DFT results

When the initial uptake of bis(tert-butylimido)bis(dimethylamido)molybdenum with no inhibitor on clean (0001) surface of cobalt in comparison with amorphous SiO$_2$ bearing 4.1 OH per square nanometer (precursor at 10 Pa) is calculated with transition-state theory on rev-vdW-DF2//r2SCAN+rVV10 (no better than guessing on published processes) (remark: this method missed its lab check on sticking probabilities; first steps on ideal surfaces, not a film's selectivity; one patch of a glass that a learned potential made; the slab has a lower form; this approach missed its lab check on selectivity; uptake on Co(0001) may be too high; uptake on SiO2 may be too high), the log10 of the uptake selectivity for Co(0001) over SiO$_2$ (ratio of rates) at 150 °C is 0.0, the log10 of the uptake selectivity for Co(0001) over SiO$_2$ (ratio of rates) at 250 °C is 0.0 and the log10 of the uptake selectivity for Co(0001) over SiO$_2$ (ratio of rates) at 350 °C is 0.0.